Computed values

| Compound | Space group | Case | Method | Result |
|---|---|---|---|---|
| FePt2Ga | #139 | - | GGA-PBEsol | elastic tensor component C12 203.6 GPa; elastic tensor component C13 168.8 GPa; elastic tensor component C33 300.8 GPa; elastic tensor component C44 76.40 GPa; maximum spin magnetic moment on a single atom 2.954 μB; ν (Hill average) 0.353 |
| Y2PdGa | Fm-3m | neutral Pd vacancy, 32-atom cell, from the pure elements | MACE-MPA-0 (machine-learned potential) | energy of formation 2.0 eV |